Calculations on RbNaZn2P2 (space group P-3m1) with r²SCANh yield a volume per atom of 22.8 Å³ per atom. Calculations on Sn2GeSi9 (space group P3m1) with SevenNet-l3i5 (machine-learned potential) yield a volume per atom of 23.0 Å³ per atom.